TeSe2 in #166, ultrathin sheet, 2 layers by HSE06+D3 -> cleavage energy 0.2 J/m2